Simulation summary

Crystal, Symmetry, System, Functional, Remark, Result
PbCdSnTe3 (100) surface, "Imm2, orthorhombic", d_slab = 8.8 Å, HSE06, -, ionization energy 4.76 eV
perovskite ZnGeO3, "Pnma, orthorhombic", "Ag_Ge, 1-in-8 replacement", HSE06, doubtful: it includes the strain energy of another functional's geometry, substitution energy 7.72 eV
MgY2Cu2, "P4/mbm, tetragonal", "Lu_Y, x_Lu = 25%", HSE06, -, density of states within about 0.4 eV of the Fermi level 0.719 states/eV per atom
Y12In3Al, "P4/mmm, tetragonal", "Vac_In⁰ (site 1 of 2), 32-atom supercell, referenced to the pure elements", PBEsol, -, defect formation energy 3.86 eV